According to PBEsol, Heusler HfPd2Sn (Fm-3m) has a formation energy of -0.7 eV per atom.
According to r2SCAN, Ni2AlGe3 (#20) has a formation energy of -0.3 eV per atom.
At the MACE-MPA-0 (machine-learned potential) level, Sn4SeS3Te4 (Cm) (remark: doubtful: it includes the strain energy of another functional's geometry) shows a formation energy of -0.2 eV per atom.
According to LDA, InAl3PAs3 (R3m) (remark: doubtful: it includes the strain energy of another functional's geometry) has a formation energy of -0.4 eV per atom.
According to HSE06, Sn2TiTe3Se3 (#1) (remark: doubtful: it includes the strain energy of another functional's geometry) has a formation energy of -0.4 eV per atom.
At the r2SCAN+SOC level, Y3PSb2 (#139) (remark: doubtful: it includes the strain energy of another functional's geometry) shows a formation energy of -1.5 eV per atom.
At the PBEsol level, ε1-tricopper germanide (#59) shows a formation energy of 0.0 eV per atom.
At the BLYP level, MgMoSe4 (P2/c) (remark: doubtful: it includes the strain energy of another functional's geometry) shows a formation energy of -0.5 eV per atom.